DFT-PBE run on CdSnZn2O4 in C2/m finished: mean distance from the Cd site to its 6 nearest neighbours = 2.385 Å
DFT-PBE run on HfMo₃N₄ in #10, under +6.75% shear between [001] and [010] finished: density of states within about 0.2 eV of the Fermi level = 0.436 states/eV per atom, energy relative to the unstrained cell = 34.73 meV/atom, shear stress = 15.56 GPa
DFT (r2SCAN) run on FeCoNi in #107 finished: volume = 11 Å³ per atom
PET-OMAD-S (machine-learned potential) run on TlGaBiI in #186 finished: bulk modulus = 27 GPa
HSE06@PBE run on ordered AlP₀.₂As₀.₈ in #82 finished: calculated smallest direct gap = 2.562 eV
DFT-PBEsol run on NiHg₄ in #229, at 1.5 GPa finished: lowest optical phonon at the zone centre (negative if imaginary) = 34.35 cm⁻¹
DFT-PBEsol run on ordered Sn₀.₅Si₀.₅O₂ in #109 finished: calculated smallest direct gap = 2.354 eV
DFT-PBEsol run on ordered Mg₀.₂Zn₀.₈O in #12, uniaxially strained by +2.25% along [001] finished: calculated band gap = 1.3 eV [expt.: Mg0.2Zn0.8O (alloy, wurtzite, P63mc): optical gap = 3.75 eV (film, 300 K, nominal composition, Mg fraction 0.1725 by EDX, Tauc plot of absorption)]